DFT results

Within r2SCAN+rVV10, ScSbSe (space group #129) is found to have a calculated energy gap of 0.0 eV.